{"formula": "amorphous-phase InGaZnO4", "case": "Ga atom (bonded to 4 O; 3.39 Å from the defect) at an O vacancy (charge +2; the missing O was bonded to 1 Ga and 2 Zn; nearest metals Zn at 1.9 Å, Ga at 2.1 Å, Zn at 2.6 Å, Zn at 2.8 Å and Zn at 3.3 Å)", "xc": "r²SCAN", "remark": "not checked against measurements; a learned potential made the glass; without the cell's charged background, about 0.2 eV higher per unit of positive charge; with the core hole its sign may differ", "initial-state Ga 1s binding-energy shift (relative to its element's mean in the defect-free film) [eV]": 0.37, "initial-state Ga 1s binding-energy shift (relative to the same atom without the defect) [eV]": 0.55}
{"formula": "reaction MoOCl4(g) + 2 NH3(g) → Mo(s) + N2(g) + 4 HCl(g) + H2O(g)", "xc": "CCSD(T) with measured sublimation enthalpies", "reaction enthalpy at 298 K [eV]": 0.08}
{"formula": "vitreous SiO2", "case": "one Kr atom, at the TS, bottleneck of one cell, ring = 8 Si + 8 O, d(bottleneck center–nearest atom) = 2.05 Å in the unperturbed host, guest–host d_min = 2.69 Å for Kr···O", "xc": "r²SCAN+rVV10", "remark": "a learned potential made the glass", "Bader charge of Kr [e]": 0.02, "largest displacement of an atom of the glass [Å]": 0.71, "strain energy of the glass [eV]": 0.91}
{"formula": "Si(100)-(2×1), with one H on each dimer atom", "case": "surface Si atom (bonded to 3 Si, and to O of the adsorbate; level with the adsorbate-free surface's top heavy atom) beside reacted acetylacetone (enol) (turned into C5H9O2 (with H from the slab, on Si)), coverage 0.85 per nm²", "xc": "PBEsol ΔSCF on r²SCAN+rVV10 geometries", "remark": "other products may be lower", "core-level Si 2p3/2 binding energy (from the vacuum level of the adsorbate-free surface, calibrated to one measured line) [eV]": 104.79, "core-level Si 2p3/2 binding-energy shift (relative to the substrate's own line) [eV]": 0.80}